{"compound": "Al_Sc substitutional defect at the Al3Sc(111)/Ru(0001) coincidence-lattice interface", "system": "antisite density one per 0.87 nm², 3:13 coincidence cell, 16.1° rotation, Ru strained by 2.7% and 2.7%", "method": "PBEsol", "remark": "not checked against measurements; an idealized interface, with no sites tried inside the Ru", "min E_seg vs. substitutional solute in bulk Al3Sc (E_seg < 0: segregation favored) [eV]": -1.34}
{"compound": "beta-N4Si3", "system": "silicon vacancy (V_Si), minimum-energy configuration at every charge state", "method": "r²SCAN", "remark": "the supercell may bias an open shell's anisotropy; not checked against measurements", "lowest principal value of the force dipole tensor at defect charge q = 0 (positive when it dilates the crystal) [eV]": -10.2, "middle principal value of the elastic dipole tensor Pij at q = 0 (positive = expands the crystal) [eV]": 1.0, "largest eigenvalue of the defect force-dipole tensor at charge 0 (positive when the defect expands the lattice) [eV]": 3.2}
{"compound": "wurtzite ZnO co-doped with Li (4.17% of cation sites) and Ga (4.17% of cation sites)", "system": "fully relaxed, one Zn44Li2Ga2O48 SQS, uniform switching through the layered hexagonal (P6_3/mmc) structure", "method": "LDA", "remark": "not checked against measurements", "ferroelectric switching energy barrier [meV per formula unit]": 110.6, "energy difference between the reversed and initial states at fixed dopant positions [meV per formula unit]": -0.5, "c-axis spontaneous polarization, half the polarization change on switching [μC/cm²]": 88.3}
{"compound": "(2×1)-reconstructed Ge(100) surface with one Ge–OH and one Ge–H per dimer, all Ge–OH on the same side of the row", "system": "surface O atom (bonded to Ge, and to Mo of the adsorbate; level with the adsorbate-free surface's top heavy atom) beside the adsorbed product of the step O-H* + MoO2Cl2 → O-MoO2Cl* + HCl, θ = 0.78 nm⁻²", "method": "PBEsol ΔSCF on r2SCAN+rVV10 geometries", "remark": "its lab check passed, but had no case like this; the product may have lower forms", "EB(O 1s) (adsorbate-free surface E_vac = 0, calibrated to one experimental line) [eV]": 535.71}
{"compound": "ScCl3 adsorbed on Al/Sc-terminated Al3Sc(111) precovered with 10.3 H per nm²", "system": "1.16 nm² cell", "method": "RPBE//rev-vdW-DF2", "remark": "the same calculation in rev-vdW-DF2 missed its lab check on clean surfaces", "ΔE_ads (negative for stable adsorption) [eV]": -1.24, "ΔE_ads relative to the clean surface (positive = weaker adsorption) [eV]": 0.57}
{"compound": "loss of H⁻ from the loosely bound HCOCl⁻ complex to give ClCO in the gas phase", "method": "ωB97M-V//ωB97X-D3(BJ)", "remark": "not checked against measurements", "dissociation energy at 0 K [eV]": 3.76}
{"compound": "C2/m β-Ga2O3 with 8.33% B-for-Ga substitution (3.2×10²¹ dopants per cm³)", "system": "neutral dopants periodically arranged on sites with 4-fold oxygen coordination, undoped lattice constants from r2SCAN, SOC omitted", "method": "r²SCAN", "remark": "not checked against measurements", "rms electron–defect scattering matrix element of the dopant multiplied by supercell volume Ω, for q = 0.87 Å⁻¹ at 1.74 eV from the conduction band edge [eV Å³]": 57}
{"compound": "Ca3Pd2", "space_group": "R-3", "system": "r2SCAN structure", "method": "r2SCAN + spin-orbit coupling + Boltzmann transport with a constant mean free path", "remark": "the same calculation in r2SCAN missed its lab check; a component's sign depends on the scattering that is assumed", "ordinary Hall coefficient R0 at 295 K in a weak field parallel to a (negative for electron-like carriers) [×10⁻¹⁰ m³/C]": 1.44, "ordinary Hall resistivity per unit field ρH/B at 295 K for weak B along c (negative for electron-like conduction) [×10⁻¹⁰ m³/C]": -3.96, "orientationally averaged weak-field ordinary Hall coefficient at 295 K [×10⁻¹⁰ m³/C]": -0.361}
{"compound": "amorphous InGaZnO4", "system": "O atom (neighbours Ga at 1.92 Å (which has 5 O), Zn at 1.92 Å (3 O), Zn at 1.97 Å (4 O); 3.32 Å from the defect) at an O vacancy (charge 0; the missing O was bonded to 1 In, 1 Ga and 2 Zn; nearest metals Ga at 1.8 Å, In at 2.3 Å, Zn at 2.5 Å, Zn at 2.5 Å and Zn at 3.2 Å)", "method": "LAK with a full core hole on r2SCAN geometries", "remark": "such values missed their lab check; a learned potential made the glass", "O K-edge NEXAFS onset shift referenced to the same atom without the defect [eV]": -0.03, "centre-of-gravity shift of the O K-edge absorption spectrum with respect to the same atom in the defect-free cell [eV]": -0.18}
{"compound": "gaseous [Sc(NHMe)3]2", "method": "PBE0-D3(BJ)", "minimum Sc-N distance from the central atom to a ligand [angstrom]": 1.998, "maximum centre–ligand Sc–N bond distance [angstrom]": 2.200, "IAO net atomic charge on the central scandium atom [e]": 1.32, "QTAIM charge on the central Sc [e]": 1.99, "separation of the two central atoms [angstrom]": 3.251}
{"compound": "reaction Ir(acac)3(g) + 5 AlH(CH3)2(g) → IrAl(s) + 4 AlH2(CH3)(g) + 3 CH2CCHCCH(g) + 6 CO(g) + 12 H2(g)", "system": "acac: acetylacetonate", "method": "ωB97M(2) with measured sublimation enthalpies and rev-vdW-DF2's formation energy of the solid", "remark": "the same calculation in ωB97M-V missed its lab check", "heat of reaction at 298 K (ΔH) [eV]": 19.71}
{"compound": "polar orthorhombic (Pca21) Hf0.5Zr0.5O2 with Ge on 3.12% of the cation sites and Ti on 3.12% of the cation sites", "system": "stress-free, one quasi-random Hf15Zr15GeTiO64 cell", "method": "r²SCAN", "remark": "not checked against measurements", "mean optical dielectric constant": 4.90}
{"compound": "sinoite (N2OSi2)", "system": "nitrogen-on-oxygen antisite (N_O), charge +1, spin 1, about Cs symmetry, nucleus: N with 3 Si at 1.70 to 1.74 Å, 2.71 Å from the atom with the most spin, mean of 2 alike", "method": "HSE06", "remark": "HSE06, which gave the structure, may spread the hole too far", "¹⁴N principal hyperfine coupling constant (smallest in magnitude) [MHz]": 1.16, "nitrogen-14 hyperfine interaction tensor eigenvalue with the middle absolute value [MHz]": 1.39, "largest-magnitude principal component of the nitrogen-14 hyperfine interaction [MHz]": 7.72, "part of the ¹⁴N hyperfine constant a_iso due to core-electron spin polarization [MHz]": -2.08}
{"compound": "gas-phase protolysis Ir(acac)(cod) + CH3OH → Ir(CH3O)(cod) + Hacac", "system": "Hacac: acetylacetone (enol), acac: acetylacetonate, cod: 1,5-cyclooctadiene", "method": "r2SCAN-D4//ωB97X-D3(BJ)", "remark": "the same calculation in ωB97M-V missed its lab check on transition metals' reaction enthalpies", "298 K reaction enthalpy [kJ mol⁻¹]": 142.4}
{"compound": "N on O's site in amorphous In-Ga-Zn oxide (In:Ga:Zn = 5:1:6)", "system": "at an O site originally bonded to Ga at 1.84 Å, In at 2.06 Å, In at 2.16 Å", "method": "DD-PBE0", "remark": "a learned potential made the glass; not checked against measurements, and a related check on crystals missed; one site in one model", "Ec − ε(+1/-1) [eV]": 1.23, "ε(+1/-1) − Ev [eV]": 1.74}
{"compound": "amorphous InGaZnO_x (In/Ga/Zn molar ratio 4/2/3)", "system": "O atom (bonded to 3 In and 1 Zn at 2.08 to 2.37 Å), quenched structure 2, no defects", "method": "r²SCAN", "remark": "such values missed their lab check; a learned potential made the glass", "¹⁷O QCC (C_Q) [MHz]": 3.42, "asymmetry ηQ of the quadrupole coupling tensor": 0.85}
{"compound": "Si", "system": "interstitial hydrogen atom (H_i), spin state with total moment 1 μB for defect charge 0 and 0 μB for defect charge -1, metastable form of the defect at charge 0", "method": "DD-r2SCAN", "remark": "one charge is never the lowest (negative U); such barriers missed their lab check, and real ones can be far lower", "classical electron-capture energy barrier from the crossing of the configuration-coordinate curves, initial charge 0 [eV]": 0.59, "Marcus activation energy for electron capture by the defect in charge state 0 [eV]": 0.42, "Marcus-theory energy barrier to hole capture, initial charge -1 [eV]": 0.22}
{"compound": "diamond (C)", "system": "interstitial copper atom (Cu_i), defect charge of +1", "method": "r²SCAN", "remark": "rough, as a distortion around the defect is nearly unstable", "longitudinal force constant ΦL(Cu–C) for the 4 C atoms nearest to Cu [eV/Å²]": 26.6, "bond-stretching force constant k between Cu and its 5th through 10th closest C atoms [eV/Å²]": 10.8}
{"compound": "ThSi2-type BaGe2", "system": "r2SCAN-relaxed structure", "method": "PBEsol", "average Fermi velocity [×10⁵ m/s]": 4.76}
{"compound": "the (21-32) twin boundary in hcp Zr", "method": "r²SCAN", "remark": "this method missed its lab check", "grain boundary energy [J m-2]": 0.666, "excess volume divided by interface area, δV [angstrom]": 0.03}
{"compound": "AsGa", "system": "substitutional nitrogen impurity at the arsenic site neighboring an arsenic vacancy (N_As–V_As), defect charge 0, electron spin 1/2, point symmetry ~C1", "method": "HSE06", "remark": "this charge is never the stable one", "combined contribution of all arsenic atoms to the net spin magnetisation [electrons]": 0.29, "combined contribution of all gallium atoms to the net spin magnetisation [electrons]": 0.63, "combined contribution of all nitrogen atoms to the net spin magnetisation [electrons]": 0.08}
{"compound": "amorphous InGaZnO_x (In/Ga/Zn molar ratio 1/3/2)", "system": "O atom (bonded to 1 In and 3 Zn; 3.34 Å from the defect) at an O vacancy holding two H (charge +2; as one H on metal and a hydroxyl; the missing O was bonded to 2 In, 1 Ga and 1 Zn; nearest metals Ga at 1.7 Å, In at 2.2 Å, Zn at 2.6 Å, In at 2.7 Å and Ga at 3.7 Å)", "method": "r²SCAN", "remark": "such values missed their lab check; a learned potential made the glass", "¹⁷O QCC (C_Q) [MHz]": -2.84, "asymmetry ηQ of the quadrupole coupling tensor": 0.44}
{"compound": "gas-phase reaction GaH2(NHMe) → GaH3 + HN=CH2", "method": "ωB97M(2)//PBE0-D3(BJ)", "remark": "not checked against measurements", "single-step enthalpy barrier at 298 K [kJ mol⁻¹]": 163.9}
{"compound": "H-covered Al0.25Ga0.75N(0001)", "system": "reaction Mg(C5H5)2(g) + H* → MgC5H5* + C5H6(g) (exchange with a surface group; the molecule's C atom bonds to the surface group's H atom, and the rest of the molecule stays on the surface) at a surface Ga atom, H on three top atoms in four, 1.04 nm² cell", "method": "rev-vdW-DF2//r2SCAN+rVV10", "remark": "not checked against measurements; a higher saddle may lie on the way; a lower path may exist; one random arrangement of the alloy; other bonds change too", "ΔE‡_overall, largest rise from any state to a subsequent one, desorption step included [eV]": 1.46}